With HSE, we obtain for the B(Si)-Fᵢ complex in alpha-quartz silica (charge -1, spin 1/2, about C1 symmetry, nucleus: F with 1 Si at 1.64 Å, part of the defect, 2.36 Å from the atom with the most spin) (remark: in a test radical the isotropic part was over 25% off the all-electron value) a ¹⁹F isotropic hyperfine interaction A_iso of 1.38 MHz and an anisotropic ¹⁹F hyperfine constant b (A∥ = a + 2b) of 8.96 MHz.
Calculations on the F(O)-F(O) complex in monoclinic hafnia in P2₁/c (charge -1, spin 1/2, on the O site with 3 Hf at a mean 2.08 Å and the O site with 3 Hf at a mean 2.08 Å, about C1 symmetry, nucleus: F with 3 Hf at 2.23 to 2.33 Å, 1 F at 2.28 Å and 2 O at 2.53 to 2.54 Å, part of the defect, 2.23 Å from the atom with the most spin) with r²SCAN on HSE06 geometries (remark: in a test radical the isotropic part was over 25% off the all-electron value) yield a ¹⁹F isotropic hyperfine interaction A_iso of 19.1 MHz and an anisotropic ¹⁹F hyperfine constant b (A∥ = a + 2b) of 15.3 MHz.